{"formula": "α-quartz SiO₂", "case": "(As_{Si}–B_{Si}) defect complex, charge -1, spin 1/2, about C1 symmetry, nucleus: O with 1 B at 1.49 Å and 1 As at 1.77 Å, 1.77 Å from the atom with the most spin", "xc": "hybrid DFT (HSE06)", "remark": "this charge is never the stable one", "isotropic ¹⁷O hyperfine coupling a [MHz]": -66.3, "axial ¹⁷O hyperfine coupling b (A∥ = a + 2b) [MHz]": -51.4, "quadrupole coupling eQVzz/h of ¹⁷O [MHz]": -7.60, "field-gradient asymmetry η": 0.64, "net spin on the atom (in its Voronoi cell) [electrons]": 0.278, "net s spin on the atom (in its PAW sphere) [electrons]": 0.010}